DFT results

ordered GeS1.5Te0.5, atomically thin sheet, isotropic in-plane strain of -1.6%; LDA; density of states within about 0.2 eV of the Fermi level 0.259 states/eV per atom
Ta2NbMo3 (R-3m); r2SCAN+rVV10; density of states within about 0.2 eV of the Fermi level 0.636 states/eV per atom
Au8Li (I4/mmm); PBEsol; density of states within about 0.2 eV of the Fermi level 0.275 states/eV per atom; shear modulus (Hill average) 27.45 GPa; Young's modulus (Hill average) 77.74 GPa; elastic constant C11 198.0 GPa; elastic constant C12 126.8 GPa; elastic constant C13 142.5 GPa
Co2NiSi2 (R3m); HSE06; density of states within about 0.2 eV of the Fermi level 0.338 states/eV per atom
WC-type RuB, under 6 GPa pressure; r²SCAN; density of states within about 0.2 eV of the Fermi level 0.253 states/eV per atom; mean Fermi velocity 7.171 10⁵ m/s
K2RuCl6 (P-3m1); PBEsol+SOC; density of states within about 0.2 eV of the Fermi level 0.554 states/eV per atom; largest spin moment on one atom 1.349 μB; largest orbital moment on one atom, in size 0.187 μB
Pd6CoAl2 (Fmmm); r²SCAN (remark: not the ground state); density of states within about 0.2 eV of the Fermi level 0.442 states/eV per atom; spin polarisation near the Fermi level -28.49 %; shear modulus (Hill average) 57.66 GPa; Young's modulus (Hill average) 155.6 GPa; largest spin moment on one atom 2.043 μB; Poisson's ratio (Hill average) 0.349
ZrNiSi3 (Cmmm), under 12 GPa pressure; HSE06; density of states within about 0.2 eV of the Fermi level 0.160 states/eV per atom
Ag2CuIn2 (C2/m), ε_biax = +1.5% in the (010) plane; WC; density of states within about 0.2 eV of the Fermi level 0.309 states/eV per atom
TiPt2S2Se4 (P-3m1), under biaxial strain of +2% in the (0001) plane, other dimensions fixed; vdW-DF3-opt2; density of states within about 0.2 eV of the Fermi level 0.343 states/eV per atom
B2 PdAl (Pm-3m), -0.5% uniaxial strain along [111]; r2SCAN+rVV10; density of states within about 0.2 eV of the Fermi level 0.298 states/eV per atom; mean Fermi velocity 11.02 10⁵ m/s; energy relative to the unstrained cell 0.288 meV/atom; uniaxial stress, positive in tension -1.321 GPa
W2Ir3Co3 (P-6m2); MS2; density of states within about 0.2 eV of the Fermi level 0.412 states/eV per atom; spin polarisation near the Fermi level 9.16 %; largest spin moment on one atom 1.368 μB
Hf2VGe2 (P4/mbm); r²SCAN; density of states within about 0.2 eV of the Fermi level 0.477 states/eV per atom
MgMnCuPt (F-43m); PBEsol (remark: not the ground state); density of states within about 0.2 eV of the Fermi level 0.489 states/eV per atom; mean Fermi velocity 6.338 10⁵ m/s; spin polarisation near the Fermi level -26.95 %; largest spin moment on one atom 3.697 μB
LiHf2Cl6 (P-31m), under 0.5 GPa pressure; r²SCAN; density of states within about 0.2 eV of the Fermi level 0.787 states/eV per atom
Ni3P2 (P-4m2), uniaxial ε_[100] = +3%, ε⊥ = 0; PBEsol; density of states within about 0.2 eV of the Fermi level 0.754 states/eV per atom; energy relative to the unstrained cell 7.038 meV/atom; uniaxial stress, positive in tension 6.005 GPa
Ti6AuIn (Pm-3), under 1.5 GPa pressure; r2SCAN+SOC (remark: doubtful: the average over energy may be far from the value at the Fermi level itself, and can even change the other way); density of states within about 0.2 eV of the Fermi level 0.935 states/eV per atom
Pb2SiGe2 (Cm), -1% uniaxial strain along [100]; PBEsol (remark: doubtful: the average over energy may be far from the value at the Fermi level itself, and can even change the other way); density of states within about 0.2 eV of the Fermi level 0.166 states/eV per atom
FeSnAl (I4mm); r²SCAN; density of states within about 0.2 eV of the Fermi level 0.175 states/eV per atom; mean Fermi velocity 6.399 10⁵ m/s; spin polarisation near the Fermi level 90.89 %; largest spin moment on one atom 1.411 μB
VRh (Cmmm); vdW-DF3-opt2; density of states within about 0.2 eV of the Fermi level 0.771 states/eV per atom; mean Fermi velocity 2.730 10⁵ m/s
Sc2SiSe (R-3m); MS-PBEl; density of states within about 0.2 eV of the Fermi level 0.196 states/eV per atom; mean Fermi velocity 5.463 10⁵ m/s
AgCu2Al4 (R-3m), under 4 GPa pressure; PBEsol; density of states within about 0.2 eV of the Fermi level 0.281 states/eV per atom
Mn4AlC2As (P-6m2), no spin; GAM; density of states within about 0.2 eV of the Fermi level 1.313 states/eV per atom; energy relative to the ferromagnetic start 467.2 meV per Mn atom
PdAu5Zn4 (Cmmm); r2SCAN+rVV10; density of states within about 0.2 eV of the Fermi level 0.267 states/eV per atom